Calculations on Sb substituting for Si in SrRh6Ge3Si [P-6m2] (1 in 6) with r²SCAN yield a substitution energy E_sub of 1.5 eV. With SevenNet-l3i5 (machine-learned potential), we obtain for Hg_Ga in RuCoGaGe [F-43m] (1 in 8) a substitution energy E_sub of 1.4 eV. With SOGGA, we obtain for Hf_Ti in Ti2WNi [Fm-3m] (1 in 16) (remark: doubtful: it includes the strain energy of another functional's geometry) a substitution energy E_sub of 0.3 eV. Calculations on Ru_Pd in kotulskite (PdTe) (1 in 16) with MS-PBEl (remark: doubtful: it includes the strain energy of another functional's geometry) yield a substitution energy E_sub of 0.8 eV. Calculations on W_In in InN (1 in 18) with r²SCAN (remark: doubtful) yield a substitution energy E_sub of 1.1 eV. With r²SCAN+rVV10, we obtain for N substituting for O (next to 1 Ru) in layered perovskite Sr2RuO4 [I4/mmm] (1 in 20) a substitution energy E_sub of 4.2 eV. With r²SCAN, we obtain for Au substituting for Co in VCo3 [Pm-3m] (1 in 24) a substitution energy E_sub of 1.0 eV. With HSE, we obtain for Be_B in In3BN4 [P-43m] (1 in 8) (remark: doubtful: it includes the strain energy of another functional's geometry) a substitution energy E_sub of 0.6 eV.